{"compound": "TiN (100), bare", "system": "reaction Si2Cl6 → SiCl3* + SiCl3* at a full inhibitor layer of aniline (bound by aniline → C6H6N* + ½ H2; 4.5 per nm²), 1.78 nm² periodic slab model", "method": "rev-vdW-DF2//r2SCAN+rVV10", "remark": "not checked against measurements; a higher saddle may lie on the way; its electronic state is in doubt; other bonds change too; the inhibitors move aside, over an unknown barrier", "activation energy from the adsorbed state [eV]": 3.08}